- orthorhombic CrFe₂Pd₆ (space group Fmmm): DFT-r2SCAN ΔHf -0.2 eV atom⁻¹
- hexagonal YPd₆Sn₄ (space group P-6m2): DFT-r2SCAN mean atoms-in-molecules (AIM) basin volume for Y 17.2 Å³, mean atoms-in-molecules (AIM) basin volume for Pd 19.4 Å³, mean atoms-in-molecules (AIM) basin volume for Sn 19.0 Å³
- YAgSeS (space group P21): DFT-r2SCAN bulk elastic modulus 65 GPa
- tetragonal MnNi₃Pt₁₂ (space group P4/mmm): DFT-r2SCAN electron occupation of the 3d subshell per manganese atom 5.4, EF-referenced center of mass of the occupied Mn 3d partial DOS -3.07 eV, electron occupation of the 3d subshell per nickel atom 8.7, EF-referenced center of mass of the occupied Ni 3d partial DOS -1.98 eV, electron occupation of the 5d subshell per platinum atom 9.0, EF-referenced center of mass of the occupied Pt 5d partial DOS -3.61 eV
- monoclinic Sr₂Pd₂Al₃ (space group C2/m): DFT-r2SCAN single-crystal elastic constant C11 92.7 GPa, single-crystal elastic constant C12 39.1 GPa, single-crystal elastic constant C13 29.0 GPa, single-crystal elastic constant C22 121 GPa, single-crystal elastic constant C23 56.8 GPa, single-crystal elastic constant C33 127 GPa
- monoclinic BaSrTiS₄ (space group P2₁/m): r2SCAN+rVV10 effective electron mass in the b direction 0.98 m0, electron effective mass along [001] 1.1 m0, electron effective mass perpendicular to the bc plane 14 m0
- orthorhombic Sr₂Pd₃ (space group Cmce): DFT-r2SCAN CIELAB lightness L* 73, colour parameter a* 0.00, colour coordinate b* 0.00, colour coordinate C* (CIELAB) 1
- triclinic Li₂SnP₆O₁₈ (space group P1), 119Sn Mössbauer spectrum: DFT-r2SCAN Sn isomer shift δ (vs. CaSnO₃ or SnO₂) -0.34 mm/s, quadrupole splitting ΔEQ of Sn 0.39 mm/s, principal component of the electric field gradient at the tin site -4.68 ×10²¹ V/m², tin electric field gradient (EFG) asymmetry parameter 0.07
- trigonal Ca₂Pt₇Si₁₂ (space group P-3): DFT-r2SCAN CIELAB lightness L* 76, colour parameter a* -1, colour coordinate b* 2, colour coordinate C* (CIELAB) 2
- trigonal TlAlW₂O₈ (space group P-3m1): DFT-r2SCAN energy separation between the two highest valence bands 0.03 eV
- rhombohedral Co₃In₂S₂ (space group R-3m): DFT-r2SCAN mean net atomic charge of Co from Bader analysis 0.11 e, mean net atomic charge of In from Bader analysis 0.63 e, mean net atomic charge of S from Bader analysis -0.80 e
- TaIrB3 (space group Cmcm): DFT-r2SCAN single-crystal elastic constant C11 524 GPa, single-crystal elastic constant C12 210 GPa, single-crystal elastic constant C13 227 GPa, single-crystal elastic constant C22 640 GPa, single-crystal elastic constant C23 219 GPa, single-crystal elastic constant C33 500 GPa
- CeTh3N4 (space group Cmmm): DFT-r2SCAN mean net atomic charge of Ce from Bader analysis 1.59 e, mean net atomic charge of Th from Bader analysis 2.01 e, mean net atomic charge of N from Bader analysis -1.91 e
- tetragonal Mn₁₂Zn₄CN₃ (space group P4/mmm): DFT-r2SCAN ΔHf -0.3 eV atom⁻¹
- MnCoP2 (space group Pmn21): DFT-r2SCAN density of states at the Fermi level 0.62 per eV per atom
- hexagonal ordered V₂Sn₀.₅Ge₀.₅C (space group P-6m2): DFT-r2SCAN ħω_p (intraband, unscreened) 3.86 eV, smallest principal value of unscreened ħω_p 2.48 eV, lowest plasmon energy 17.78 eV, solar absorptance at zero transmittance 44 %, visible light transmittance of a 10 nm film 27 %, width of the hyperbolic region 0.00 eV